Relaxed structures from a DFT study of a Si dangling bond (backed by two Si and one Ge, a centre of the Pb family) near the interface of SiO2 on Si0.5Ge0.5(001) strained to Si

They can include metastable forms and reference structures, such as a clean host or a free molecule. Learned potentials proposed many of the starting structures, and made any amorphous part.

A reaction's end (FGe44H6O69Si89, net moment 1 μB), relaxed in HSE06:
209
Lattice="10.8886 0 0 0 10.8886 0 0.5626 0.159 30.5215" pbc="T T T"
O 2.869 8.142 0.153
O 8.373 2.66 0.273
Si 4.407 4.146 0.636
Si 1.698 7.068 0.599
Si 3.937 9.303 0.641
Si 1.325 1.214 0.715
Si 7.281 1.532 0.774
Si 7.512 7.337 0.775
Si 9.146 9.097 0.752
Si 9.444 3.771 0.853
Si 2.809 5.387 1.878
Si 8.313 5.483 2.011
Ge 0.14 8.217 1.97
Ge 5.626 8.213 1.951
Si 2.805 10.851 2.018
Ge 5.717 2.787 2.058
Si 8.278 10.808 2.122
Ge 0.112 2.616 2.177
Ge 4.208 6.753 3.315
Ge 4.212 1.374 3.363
Si 1.539 4.07 3.395
Ge 9.713 6.781 3.436
Si 1.488 9.533 3.443
Si 7.019 4.148 3.481
Si 6.881 9.54 3.488
Ge 9.62 1.252 3.561
Si 2.876 8.159 4.748
Si 2.886 2.753 4.792
Ge 5.554 5.421 4.837
Si 8.304 8.181 4.796
Si 8.32 2.752 4.855
Ge 0.174 5.38 4.851
Ge 0.141 10.793 4.933
Ge 5.529 10.885 4.871
Ge 1.546 1.369 6.225
Ge 6.962 1.381 6.246
Si 4.189 4.071 6.239
Ge 1.569 6.8 6.216
Ge 6.972 6.812 6.224
Si 4.152 9.497 6.218
Si 9.662 4.054 6.255
Si 9.605 9.472 6.275
Si 2.866 5.407 7.644
Si 8.298 5.393 7.614
Ge 0.145 8.154 7.637
Ge 5.572 8.201 7.632
Si 2.836 10.837 7.622
Si 8.284 10.852 7.643
Ge 0.154 2.73 7.662
Ge 5.582 2.76 7.653
Ge 4.178 1.341 9.006
Ge 9.644 6.751 9.025
Si 1.506 9.515 9.04
Ge 9.628 1.338 9.063
Si 1.542 4.067 9.05
Si 6.981 4.084 9.054
Ge 4.198 6.798 9.059
Si 6.945 9.537 9.05
Si 2.882 2.727 10.431
Ge 11.027 5.37 10.448
Si 2.845 8.2 10.447
Si 8.294 8.156 10.384
Ge 5.548 10.88 10.444
Si 8.297 2.745 10.466
Ge 5.599 5.406 10.465
Ge 11.02 10.829 10.467
Ge 1.56 1.342 11.843
Si 4.213 4.051 11.847
Ge 1.529 6.77 11.841
Si 9.59 9.466 11.803
Si 4.159 9.562 11.849
Ge 6.908 1.393 11.872
Si 9.653 4.057 11.875
Ge 7 6.807 11.859
Ge 11.06 2.712 13.245
Si 2.905 5.392 13.229
Ge 10.947 8.11 13.206
Ge 5.575 8.236 13.189
Si 8.215 10.784 13.157
Si 8.33 5.406 13.274
Si 2.857 10.874 13.317
Ge 5.546 2.784 13.364
Ge 9.606 1.224 14.482
Si 1.569 4.076 14.628
Ge 4.262 6.823 14.599
Si 1.459 9.428 14.552
Si 7.005 4.141 14.726
Si 6.899 9.537 14.658
Ge 4.161 1.38 14.819
Ge 9.615 6.777 14.751
Si 8.356 2.633 15.921
Si 10.928 10.698 15.853
Si 2.808 8.143 15.953
Ge 11.114 5.385 16.066
Ge 5.814 5.712 16.112
Si 8.226 8.225 16.076
Si 3.004 3.005 16.179
Ge 5.599 10.87 16.186
O 1.055 0.859 16.598
Si 10.039 3.61 17.198
Si 4.229 4.597 17.344
Si 3.966 9.571 17.333
Si 9.419 9.733 17.345
Si 7.311 1.158 17.402
Si 1.822 6.566 17.376
Si 0.744 2.001 17.699
O 2.26 2.646 17.689
Ge 6.909 7.192 17.791
O 3.051 5.611 17.891
O 8.411 10.922 17.884
H 3.3 1.795 18.534
H 9.592 3.999 18.547
O 5.015 3.974 18.624
O 6.86 2.037 18.691
O 1.094 7.186 18.688
O 9.986 8.937 18.661
F 3.965 1.228 18.902
Si 5.287 8.577 18.926
O 11.194 1.25 19.056
Si 6.31 3.385 19.385
Si 10.628 7.655 19.423
O 7.515 4.481 19.456
O 9.585 6.404 19.451
Si 8.005 6.024 19.668
O 5.888 9.849 19.78
O 4.726 7.524 20.056
Si 10.928 1.232 20.645
O 5.835 3.035 20.87
O 11.047 8.133 20.906
O 9.344 1.163 21.019
O 0.678 2.588 21.207
O 0.717 10.763 21.224
O 7.777 6.34 21.256
Si 5.642 10.371 21.301
O 4.656 0.732 21.491
O 3.263 2.941 21.541
Si 4.572 7.629 21.67
Si 4.719 2.314 21.782
O 1.597 4.939 21.946
Si 10.96 9.425 21.872
O 7.072 10.835 21.858
O 3.049 7.235 22.029
Si 8.614 0.229 22.136
Si 1.794 3.321 22.103
O 4.971 9.135 22.113
O 9.39 9.701 22.159
O 5.538 6.614 22.462
Si 7.049 6.104 22.689
Si 2.334 6.049 22.859
O 7.047 4.548 23.152
O 5.221 2.579 23.298
O 0.825 9.135 23.26
O 8.743 0.947 23.567
O 1.538 2.794 23.603
O 3.478 5.23 23.652
O 7.723 6.969 23.881
O 1.341 6.676 23.959
Si 6.241 3.521 24.12
H 2.001 3.199 24.341
Si 0.681 8.062 24.454
O 10.032 7.77 24.762
Si 8.106 1.209 25.017
O 7.23 2.566 24.963
O 5.389 4.399 25.181
Si 3.949 5.114 25.179
Si 8.602 7.231 25.213
O 7.199 10.814 25.453
O 2.795 4.186 25.847
O 4.05 6.573 25.846
O 1.381 8.632 25.774
O 9.343 1.442 26.028
O 8.759 5.833 26.029
O 7.967 8.375 26.177
O 5.451 8.827 26.225
Si 6.891 9.557 26.435
H 2.834 10.613 26.37
O 0.791 2.673 26.677
Si 4.554 7.664 26.928
Si 2.154 9.443 26.935
Si 10.181 2.234 27.149
Si 2.063 3.552 27.137
O 9.393 3.618 27.485
Si 8.998 5.194 27.497
O 3.261 8.41 27.556
O 3.146 2.612 27.874
O 5.317 4.153 27.935
O 6.919 10.167 27.942
O 5.419 6.835 28.029
O 1.64 4.762 28.105
O 1.093 9.948 28.051
O 10.21 6.03 28.206
O 5.406 1.456 28.278
O 7.625 5.362 28.326
O 10.365 1.182 28.375
Si 4.598 2.827 28.541
Si 6.043 5.452 28.601
Si 6.173 0.229 29.016
Si 0.6 5.524 29.07
Si 11.031 10.76 29.073
O 9.925 9.746 29.699
O 1.427 6.707 29.797
O 5.111 10.217 29.844
H 7.778 7.254 29.869
O 7.26 0.908 29.991
O 4.445 3.141 30.122
O 10.914 4.473 30.139
O 5.779 5.384 30.206
H 2.496 2.266 30.257
O 0.971 0.326 30.378

A reaction's end (FGe44H6O69Si89, net moment 1 μB), relaxed in HSE06:
209
Lattice="10.8886 0 0 0 10.8886 0 0.5626 0.159 30.5215" pbc="T T T"
O 2.874 8.136 0.153
O 8.378 2.654 0.269
Si 4.407 4.139 0.633
Si 1.706 7.062 0.6
Si 3.941 9.298 0.641
Si 1.325 1.205 0.71
Si 9.149 9.088 0.747
Si 7.286 1.526 0.77
Si 7.514 7.329 0.771
Si 9.45 3.761 0.855
Si 2.813 5.38 1.877
Ge 5.63 8.206 1.947
Si 8.315 5.475 2.006
Ge 0.143 8.209 1.966
Si 2.805 10.844 2.015
Ge 5.719 2.779 2.051
Si 8.282 10.8 2.115
Ge 0.114 2.604 2.178
Ge 4.211 6.747 3.313
Ge 4.214 1.366 3.358
Si 1.541 4.062 3.391
Ge 9.715 6.773 3.431
Si 1.489 9.526 3.44
Si 7.019 4.14 3.475
Si 6.885 9.534 3.481
Ge 9.621 1.242 3.56
Si 2.877 8.153 4.745
Si 2.888 2.747 4.785
Ge 0.174 5.373 4.846
Ge 5.556 5.414 4.833
Si 8.306 8.175 4.79
Si 8.32 2.744 4.851
Ge 0.142 10.786 4.931
Ge 5.532 10.876 4.864
Ge 1.548 1.365 6.218
Ge 6.961 1.373 6.242
Si 9.662 4.047 6.25
Si 4.189 4.064 6.233
Ge 1.569 6.792 6.212
Ge 6.974 6.807 6.218
Si 4.156 9.49 6.212
Si 9.605 9.465 6.27
Ge 5.579 2.752 7.646
Si 2.864 5.397 7.639
Si 8.298 5.388 7.608
Ge 0.144 8.148 7.631
Ge 5.572 8.191 7.628
Si 2.842 10.834 7.612
Si 8.285 10.844 7.639
Ge 0.156 2.725 7.657
Ge 4.173 1.34 9.005
Si 6.978 4.078 9.041
Ge 9.645 6.745 9.02
Si 1.512 9.511 9.022
Si 6.942 9.529 9.044
Ge 9.63 1.332 9.054
Si 1.541 4.061 9.05
Ge 4.197 6.783 9.053
Si 2.877 2.722 10.438
Si 8.296 2.744 10.45
Ge 11.027 5.368 10.447
Si 8.291 8.148 10.38
Si 2.843 8.191 10.43
Ge 5.546 10.875 10.436
Ge 5.591 5.386 10.462
Ge 11.032 10.826 10.45
Ge 1.557 1.333 11.85
Ge 1.534 6.771 11.835
Ge 6.997 6.789 11.849
Si 9.607 9.459 11.778
Si 4.154 9.551 11.83
Ge 6.911 1.393 11.853
Si 4.21 4.037 11.864
Si 9.646 4.053 11.865
Si 8.233 10.788 13.118
Ge 11.048 2.711 13.24
Si 2.905 5.402 13.236
Ge 10.942 8.105 13.201
Ge 5.571 8.236 13.175
Si 8.322 5.394 13.276
Si 2.858 10.849 13.312
Ge 5.548 2.752 13.373
Ge 9.59 1.224 14.477
Si 1.542 4.094 14.611
Ge 4.276 6.831 14.611
Si 1.445 9.425 14.555
Si 6.918 9.548 14.584
Si 6.996 4.124 14.725
Ge 9.595 6.787 14.744
Ge 4.125 1.373 14.812
Si 10.925 10.717 15.848
Si 8.318 2.602 15.928
Si 2.771 8.105 15.945
Ge 11.071 5.363 16.071
Ge 5.817 5.696 16.114
Si 8.209 8.269 16.057
Si 2.96 3.015 16.164
O 1.05 0.892 16.565
Ge 5.154 0.383 16.794
Si 10.004 3.582 17.199
Si 4.23 4.562 17.328
Si 9.429 9.741 17.339
Si 1.81 6.513 17.374
Si 7.313 1.162 17.487
Si 3.791 9.452 17.527
O 2.217 2.719 17.649
Si 0.754 2.014 17.695
H 4.411 1.354 17.775
Ge 6.934 7.188 17.764
O 3.069 5.597 17.889
O 8.4 10.9 17.899
F 2.608 10.113 18.404
H 9.551 4.007 18.535
O 5.058 3.916 18.572
O 10.005 8.926 18.636
O 1.103 7.153 18.691
O 6.989 2.064 18.809
Si 5.322 8.493 18.948
O 11.181 1.256 19.042
Si 6.351 3.423 19.401
Si 10.655 7.665 19.423
O 7.528 4.538 19.466
O 9.595 6.43 19.498
Si 8.012 6.074 19.684
O 5.89 9.83 19.742
O 4.857 7.454 20.133
Si 10.924 1.266 20.63
O 5.817 3.142 20.881
O 11.088 8.173 20.892
O 9.341 1.197 21.012
O 0.667 2.634 21.174
Si 5.639 10.408 21.24
O 0.714 10.811 21.242
O 4.667 0.8 21.305
O 7.736 6.384 21.267
O 3.25 2.964 21.551
Si 4.717 2.355 21.75
Si 4.608 7.665 21.723
O 7.057 10.876 21.822
O 1.603 4.983 21.919
Si 10.959 9.46 21.859
O 3.078 7.267 22.038
Si 8.607 0.246 22.108
Si 1.775 3.362 22.082
O 4.94 9.211 22.086
O 9.376 9.713 22.107
O 5.564 6.713 22.601
Si 7.063 6.134 22.724
Si 2.343 6.079 22.847
O 7.025 4.568 23.157
O 5.237 2.541 23.271
O 0.798 9.171 23.26
O 8.737 0.93 23.556
O 1.489 2.847 23.581
O 3.473 5.24 23.641
O 1.347 6.71 23.942
O 7.811 6.965 23.891
Si 6.233 3.508 24.105
H 1.953 3.24 24.325
Si 0.708 8.099 24.457
O 10.079 7.801 24.846
O 7.23 2.559 24.945
Si 8.105 1.201 25.006
O 5.361 4.361 25.169
Si 3.938 5.108 25.169
Si 8.645 7.236 25.246
O 7.201 10.806 25.451
O 1.463 8.682 25.738
O 2.773 4.19 25.831
O 4.059 6.559 25.849
O 9.341 1.441 26.017
O 8.785 5.829 26.048
O 7.974 8.369 26.196
O 5.458 8.816 26.216
Si 6.895 9.551 26.436
H 2.89 10.644 26.446
O 0.792 2.66 26.67
Si 4.566 7.653 26.927
Si 2.192 9.456 26.949
Si 10.183 2.221 27.143
Si 2.061 3.545 27.127
O 9.402 3.605 27.494
Si 9.01 5.183 27.512
O 3.279 8.399 27.567
O 3.153 2.611 27.856
O 5.325 4.149 27.93
O 6.915 10.164 27.941
O 5.437 6.829 28.026
O 1.099 9.928 28.049
O 1.639 4.751 28.101
O 10.214 6.021 28.228
O 5.406 1.453 28.275
O 7.633 5.346 28.335
O 10.367 1.163 28.362
Si 4.6 2.825 28.534
Si 6.051 5.444 28.602
Si 6.173 0.227 29.015
Si 0.611 5.512 29.078
Si 11.035 10.745 29.067
O 9.929 9.732 29.693
O 1.442 6.695 29.797
O 5.111 10.217 29.845
H 7.779 7.249 29.864
O 7.263 0.905 29.986
O 4.439 3.14 30.113
O 10.935 4.457 30.149
O 5.78 5.377 30.205
H 2.494 2.259 30.253
O 0.973 0.318 30.371
